First-principles data

Sn2ZrS4Se2 in P3m1 (+3% uniaxial strain along [11-20]) was studied in MACE-MPA-0+D3(BJ) (machine-learned potential), where its energy relative to the unstrained cell equals 6.724 meV/atom and its uniaxial stress, positive in tension equals 3.038 GPa. NbZrSe4 in I-4m2 (-1% uniaxial strain along [001]) was studied in DFT (r2SCAN), where its energy relative to the unstrained cell equals 0.418 meV/atom and its uniaxial stress, positive in tension equals -0.654 GPa. AcNaSbH in P-6m2 (-1% uniaxial strain along [0001]) was studied in DFT (r2SCAN), where its energy relative to the unstrained cell equals 0.631 meV/atom and its uniaxial stress, positive in tension equals -0.857 GPa. Within DFT (r2SCAN), CdHg2ZnTe4 in P-4m2 (-1% biaxial strain in the (110) plane) is found to have an energy relative to the unstrained cell of 0.959 meV/atom and a mean in-plane stress, positive in tension of -0.462 GPa.